First-principles data

According to r²SCAN+rVV10, the reaction O-H* + SiCl4 → O-SiCl3* + HCl (first ligand exchange) on hydroxylated wurtzite ZnO(0001), with 5.6 bridging OH per nm² (1.08 nm² cell) (remark: the polar slab has an unscreened field) has a ZPE(adsorbed pre-reaction complex) − ZPE(separated reactants) of 0.06 eV.